formula  symmetry  case  method  remark  Sn 3d core-level shift with respect to Sn_In in the +1 charge state [eV]
CuAu-I ordered InGaAs₂  P-4m2, No. 115  Ga vacancy complexed with substitutional Sn on the In site, In and Ga in alternate (001) planes (the real alloy is mostly random), charge -2, atom: Sn with 4 As at 2.59 to 2.65 Å, part of the defect  HSE06 ΔSCF on r2SCAN geometries  such values missed their lab check, which had only other elements; one k-point can split like atoms by about 0.3 eV  -0.77